Calculated properties

Formula & Space group & Case & Theory & Remark & Result \\
\hline
Fr$_2$AgBiI$_6$ & #225 & Pb-for-Bi substitution, 1 out of 4 & HSE06 & doubtful & energy of substitution 0.23 eV \\
Nb$_4$WGe$_3$ & #140 & (101) face, 11.4 Å thin film & PBEsol & - & vacuum work function 4.16 eV \\
Pb3CdSnS5 & R3m & (11-20) surface, 6.1 Å film & r2SCAN & - & E$_{vac}$ − E$_{VBM}$ 4.52 eV \\
Ti$_2$SiSb$_3$ & #115 & Cd-for-Sb substitution (9-fold site), 1 out of 12 & rMS-RPBEl & doubtful: it includes the strain energy of another functional's geometry & energy of substitution 1.23 eV \\